Crystal, Space group, System, Theory, Band gap of the HSE06 run from which G0W0 starts [eV]
O4TaV, I4_1md, start: HSE06, DFT (HSE06), 2.76